| Crystal | Case | Theory | Seebeck coefficient at 600 K (doping 1e+18 per cm³) [μV/K] | Seebeck coefficient at 600 K (doping 1e+19 per cm³) [μV/K] | Seebeck coefficient at 600 K (doping 1e+20 per cm³) [μV/K] | Seebeck coefficient at 600 K (doping 1e+21 per cm³) [μV/K] |
|---|---|---|---|---|---|---|
| I-copper tungsten sulfide | negative charge carriers (e⁻) | HSE06 + SOC | -698 | -500 | -308 | -153 |